Calculated properties

DFT-r2SCAN run on CaIrAs in P213 finished: net magnetic moment μ = 0.0 μ_B/atom
DFT (LDA) run on BaSn2 in I41/amd finished: net magnetic moment μ = 0.0 μ_B/atom
DFT-PBEsol run on LaSbF8 in Cccm finished: net magnetic moment μ = 0.0 μ_B/atom
DFT-PBE run on KNaMgTe2 in Pbcm finished: net magnetic moment μ = 0.0 μ_B/atom
r²SCAN+U run on BaCeYb2O5 in Cmc21 (remark: the magnetic order is undecided) finished: net magnetic moment μ = 0.0 μ_B/atom
r²SCAN+rVV10 run on Ge2AsTe in R-3m finished: net magnetic moment μ = 0.0 μ_B/atom
DFT-r2SCAN run on AgCd2GaTe4 in I-42m finished: net magnetic moment μ = 0.0 μ_B/atom
DFT-r2SCAN run on YTa2Os3 in P4/mmm finished: net magnetic moment μ = 0.0 μ_B/atom
r²SCAN+rVV10 run on NaYTeSe in P3m1 finished: net magnetic moment μ = 0.0 μ_B/atom
r²SCAN+U+rVV10 run on MnW2Cl8 in P2/m finished: net magnetic moment μ = 0.0 μ_B/atom
DFT-r2SCAN run on LiSrSi3 in I4mm finished: net magnetic moment μ = 0.0 μ_B/atom
HSEsol run on Al2TeS2 in Cc finished: net magnetic moment μ = 0.0 μ_B/atom
r²SCAN+rVV10 run on TlAgAsTe2 in P21/c finished: net magnetic moment μ = 0.0 μ_B/atom
DFT-r2SCAN run on Li5ON in P3m1 finished: net magnetic moment μ = 0.0 μ_B/atom
DFT-r2SCAN run on Ca2MnCuSi2 in Pccm finished: net magnetic moment μ = 0.0 μ_B/atom
DFT-PBE run on Gd2NCl3 in C2/c finished: net magnetic moment μ = 0.0 μ_B/atom